Simulation summary

[r²SCAN+U+rVV10] Ba4CaCu2O6(CO3) (No. 38), (010) face: ionisation energy = 2.75 eV
[r²SCAN] NbSn (P63/mmc): bulk modulus B = 113 GPa